Calculated properties

When In2Si2S5O [Cm] is calculated with HSE06, the volume per atom is 20.3 Å³/atom. When BeCd3Se2Te2 [Pmm2] is calculated with revM11, the computed direct band gap is 5.814 eV and the 50th-percentile optical transition energy is 10.12 eV. When SrCaFeN2 [C2/m] (-2.25% uniaxial strain along [100], other dimensions held) is calculated with PBEsol, the computed direct band gap is 0.551 eV. When 1T-niobium diselenide [P-3m1] (-1.2% uniaxial strain parallel to [1-100]) is calculated with PBEsol+DMFT, the computed energy gap is 0.00 eV. In experiments on unstrained NbSe2 (trigonal prismatic polymorph), the band gap is 0 eV (a metal, no gap). When selenium [C2221] (-3% uniaxial strain parallel to [010]) is calculated with rev-vdW-DF2, the computed energy gap is 0.77 eV. In the lab, unstrained Se (gray, helical chains, P3121) shows a band gap of 1.84 eV. We ran r2SCAN on Au4MnTe4 [I-42m] and found that its a-axis length is 6.219 angstrom, its cell parameter along the c axis is 12.83 angstrom, its ρ_calc is 9.056 g/cm³ and its nearest-neighbor distance averaged over all atoms is 2.685 angstrom. When titanium dioxide [Fd-3m] is calculated with HSE06, the bulk modulus K is 104 GPa. In the lab, TiO2 (rutile, P42/mnm) shows a bulk modulus of 224 GPa. When Lu6Te2S [C2/m] is calculated with PET-MAD-S 1.6 (machine-learned potential), the volume per atom is 27.3 Å³/atom. We ran HSE06 on MgAu2SiSe4 [I-42m] and found that its volume per atom is 24.7 Å³/atom. We ran r2SCAN on PtCu3 [P4/nmm] and found that its reflectance R at λ = 589 nm is 68.08 %, its refractive index n (λ = 589 nm) is 1.804, its 589 nm extinction coefficient is 3.840, its refractive index n (λ = 193 nm) is 1.244 and its 193 nm extinction coefficient is 1.651. We ran PBEsol on Cu6SiO8 [Fm-3m] (pressurized to 6 GPa) and found that its volume per atom is 11.5 Å³/atom. We ran PBEsol on Ni2CuAl4 [C2/m] and found that its frequency of the lowest Γ-point optical mode (negative values denote imaginary frequencies) is 128.3 1/cm.